Simulation summary

Calculations on Si2H6 adsorbed on dried non-crystalline SiO₂ featuring exposed, strained Si sites and free OH groups at an areal density of 1.4 nm⁻² (1.45 nm² cell) with r²SCAN+rVV10 (remark: a lower, reacted state exists; one patch of a glass that a learned potential made; the slab has a lower form) yield a shortest distance from the molecule's Si to the surface's O of 3.25 Å.